Simulation summary

r2SCAN meta-GGA run on ordered Cs0.25Na1.75S5 (Pm), (001) slab finished: surface formation energy = 0.20 J m⁻²
r2SCAN+rVV10 run on AgAsCu2S4 (I-42m), (114) slab (remark: may be polar) finished: surface formation energy = 0.59 J m⁻²
r2SCAN meta-GGA run on LiO2Sc (I41/amd), (101) slab finished: surface formation energy = 1.05 J m⁻²
r2SCAN+rVV10 run on Sc3RhO6 (R-3), (0001) surface finished: surface formation energy = 1.78 J m⁻²
r2SCAN meta-GGA run on Ti6Ge5 (Ibam), (011) surface finished: surface formation energy = 1.69 J m⁻²
r2SCAN meta-GGA run on Cd4Hg3I2Te6 (Cm), (010) slab finished: surface formation energy = 0.15 J m⁻²
r2SCAN meta-GGA run on MnFe3Si4 (R3), (21-31) surface finished: surface formation energy = 2.14 J m⁻²
r2SCAN meta-GGA run on Mn2NdSiSn (I4mm), (102) slab finished: surface formation energy = 1.14 J m⁻²
r2SCAN meta-GGA run on Ba4FMn2O10SbSc (I41md), (112) slab (remark: may be polar) finished: surface formation energy = 1.00 J m⁻²
r2SCAN meta-GGA run on MoO7Si2 (C2), (001) slab (remark: may be polar) finished: surface formation energy = 1.12 J m⁻²
r2SCAN meta-GGA run on HgSnAs2 (I-42d), (103) surface finished: surface formation energy = 0.44 J m⁻²
r2SCAN+rVV10 run on MgTe (Fm-3m), (311) slab finished: surface formation energy = 0.55 J m⁻²
r2SCAN meta-GGA run on BaCr2S5 (Fd-3m), (111) slab finished: surface formation energy = 0.34 J m⁻²
r2SCAN meta-GGA run on AlCo2Si2 (P3m1), (0001) slab, without spin polarization finished: surface formation energy = 1.89 J m⁻²
r2SCAN meta-GGA run on F6KP (R-3), (10-10) slab finished: surface formation energy = 0.15 J m⁻²
r2SCAN meta-GGA run on FeMnO6Sc2 (P31m), (0001) slab (remark: may be polar) finished: surface formation energy = 1.39 J m⁻²
r2SCAN meta-GGA run on V6InSn (Pm-3), (201) surface finished: surface formation energy = 2.01 J m⁻²
r2SCAN meta-GGA run on Nb6WBi (F4132), (211) surface finished: surface formation energy = 2.09 J m⁻²
r2SCAN+rVV10 run on BaMgTe2 (Pnma), (101) surface (remark: perhaps lowered by a distortion) finished: surface formation energy = 0.51 J m⁻²
r2SCAN meta-GGA run on CsK4BaMg8Ga8(NO)F48·2H2O (P1), (-111) slab finished: surface formation energy = 0.54 J m⁻²
r2SCAN meta-GGA run on CaPd3Ti4O12 (Im-3), (110) surface finished: surface formation energy = 1.15 J m⁻²
r2SCAN meta-GGA run on KNaTe4Ti2 (P2/c), (10-1) slab finished: surface formation energy = 0.20 J m⁻²
r2SCAN meta-GGA run on IrMn2 (I41/amd), (114) slab finished: surface formation energy = 2.18 J m⁻²
r2SCAN meta-GGA run on AlH4Li (Pnc2), (100) slab finished: surface formation energy = 0.56 J m⁻²
r2SCAN+U run on SrMn7O8 (P3m1), (21-30) surface finished: surface formation energy = 0.87 J m⁻²
r2SCAN meta-GGA run on Co6PtRh (Fm-3m), (111) slab finished: surface formation energy = 2.13 J m⁻²
r2SCAN meta-GGA run on Ba4Hf2Mn2O11 (P42/mmc), (101) slab (remark: may be polar) finished: surface formation energy = 1.17 J m⁻²
r2SCAN meta-GGA run on Co3W (P-6m2), (10-10) slab finished: surface formation energy = 2.03 J m⁻²
r2SCAN meta-GGA run on AlFeMn (P63/mmc), (10-10) slab (remark: perhaps lowered by a distortion) finished: surface formation energy = 2.28 J m⁻²
r2SCAN meta-GGA run on AuPSr (P63/mmc), (10-12) slab finished: surface formation energy = 0.72 J m⁻²
r2SCAN meta-GGA run on Ni3Ga2As (P-6m2), (10-10) surface, no spin finished: surface formation energy = 1.46 J m⁻²
r2SCAN meta-GGA run on Heusler AlCo2Hf, (210) slab finished: surface formation energy = 2.71 J m⁻²